Relaxed structures from a DFT study of Hf on Al's site next to O on N's site in AlN (P63mc)

They can include metastable forms, forms that only their symmetry keeps from distorting, and reference structures, such as a clean host or a free molecule. Many lattices were held, and may come from another functional. Learned potentials proposed many of the starting structures, and made any amorphous part.

A supercell with the defect (79 Al, 1 Hf, 79 N and 1 O atoms, charge +1, net moment 1 μB), relaxed in HSE06:
160
Lattice="-12.4285 0 0 6.2142 -5.3817 9.9579 -1.5536 13.4542 0" pbc="T T T"
Al -12.436 1.782 0.001
Al -9.321 1.785 -0.001
Al -6.217 1.791 0.002
Al -3.114 1.786 0.003
Al -7.763 9.878 0.008
Al -4.661 9.869 0.002
Al -1.551 9.868 0.014
Al -12.427 12.559 0
Al -9.319 12.561 0.004
Al -6.212 12.559 0.006
Al -3.108 12.552 0.005
O -0.282 7.173 1.69
N -9.175 7.237 1.842
N -10.878 -0.898 1.898
N -7.759 -0.892 1.904
N -4.655 -0.893 1.906
N -1.552 -0.916 1.905
N -9.318 1.774 1.901
N -6.214 1.792 1.905
N -3.11 1.785 1.905
N -0.017 1.765 1.9
N -10.904 4.386 1.869
N -7.773 4.483 1.903
N -4.664 4.482 1.903
N -1.56 4.476 1.886
N -6.191 7.182 1.891
N -3.145 7.181 1.881
N -1.518 9.835 1.915
N -10.865 9.908 1.863
N -7.76 9.884 1.907
N -4.654 9.868 1.901
Al -10.881 0.889 2.487
Al -7.761 0.894 2.495
Al -4.663 0.895 2.496
Al -1.564 0.875 2.493
Al -0.027 3.538 2.489
Al -9.314 3.553 2.486
Al -6.214 3.579 2.492
Al -3.12 3.57 2.488
Al -1.682 6.237 2.467
Al -7.696 6.271 2.494
Al -4.672 6.276 2.489
Hf -10.877 6.404 2.452
Al -9.324 9.023 2.503
Al -6.209 8.977 2.488
Al -3.103 8.976 2.489
Al 0.064 8.979 2.534
Al -1.547 11.648 2.49
Al -10.874 11.685 2.483
Al -7.759 11.672 2.495
Al -4.662 11.658 2.495
N -1.521 6.295 4.343
N -9.323 -1.795 4.384
N -6.209 -1.789 4.397
N -3.111 -1.793 4.397
N -0.005 -1.789 4.389
N -7.764 0.898 4.4
N -4.661 0.902 4.402
N -1.56 0.897 4.395
N 1.55 0.896 4.387
N -9.319 3.584 4.384
N -6.213 3.588 4.397
N -3.099 3.594 4.389
N 0.003 3.586 4.385
N -7.757 6.283 4.388
N -4.648 6.282 4.387
N -9.317 8.976 4.402
N -6.212 8.969 4.389
N -3.107 8.973 4.387
N -0.016 8.993 4.427
N 1.586 6.263 4.482
Al -7.769 -0.903 4.972
Al -4.659 -0.893 4.988
Al -1.557 -0.898 4.977
Al 1.55 -0.9 4.976
Al -9.325 1.787 4.972
Al -6.213 1.793 4.988
Al -3.108 1.796 4.984
Al -0.004 1.786 4.976
Al 1.561 4.443 5.015
Al -7.768 4.485 4.977
Al -4.657 4.489 4.973
Al -1.543 4.489 4.972
Al -9.276 7.198 5.03
Al -6.2 7.181 4.984
Al -3.098 7.186 4.974
Al 0.003 7.208 5.014
Al -7.758 9.873 4.983
Al -4.662 9.866 4.979
Al -1.57 9.883 4.994
Al 1.556 9.875 4.996
N -6.213 -3.591 6.881
N -3.108 -3.592 6.879
N -0.006 -3.585 6.89
N 3.107 -3.592 6.889
N -7.776 -0.91 6.868
N -4.662 -0.892 6.899
N -1.555 -0.9 6.877
N 1.549 -0.9 6.876
N -6.217 1.792 6.909
N -3.111 1.797 6.896
N -0.003 1.798 6.873
N 3.095 1.798 6.868
N -7.773 4.489 6.874
N -4.658 4.492 6.87
N -1.547 4.496 6.866
N 1.554 4.476 6.898
N -9.31 7.179 6.906
N -6.212 7.176 6.879
N -3.095 7.175 6.868
N 0 7.177 6.893
Al -7.796 0.881 7.429
Al -6.214 3.608 7.445
Al -6.223 -1.8 7.458
Al -3.102 -1.801 7.464
Al -0.003 -1.793 7.472
Al 3.097 -1.799 7.467
Al -4.657 0.896 7.477
Al -1.546 0.891 7.453
Al 1.545 0.894 7.458
Al -3.102 3.605 7.451
Al -0.004 3.587 7.474
Al 3.111 3.586 7.475
Al -7.759 6.278 7.484
Al -4.654 6.289 7.459
Al -1.551 6.282 7.48
Al 1.557 6.277 7.475
Al -6.214 8.97 7.471
Al -3.108 8.97 7.472
Al -0.005 8.976 7.478
Al 3.108 8.975 7.483
N 4.613 0.873 9.325
N -6.214 3.601 9.35
N -3.102 3.609 9.348
N -4.664 -4.483 9.371
N -1.554 -4.486 9.37
N 1.549 -4.486 9.374
N 4.655 -4.489 9.378
N -6.231 -1.803 9.357
N -3.106 -1.798 9.365
N -0.005 -1.796 9.373
N 3.093 -1.803 9.368
N -4.674 0.91 9.447
N -1.543 0.889 9.35
N 1.541 0.891 9.356
N -0.004 3.589 9.373
N 3.112 3.588 9.374
N -7.765 6.274 9.38
N -4.658 6.293 9.355
N -1.552 6.283 9.374
N 1.553 6.278 9.372
Al -6.292 1.804 9.785
Al -4.672 -0.942 9.931
Al 4.643 -0.915 9.934
Al -3.059 1.825 9.893
Al 0.003 1.795 9.95
Al 3.078 1.793 9.936
Al -4.656 4.505 9.933
Al -1.554 -0.901 9.953
Al 1.545 -0.901 9.955
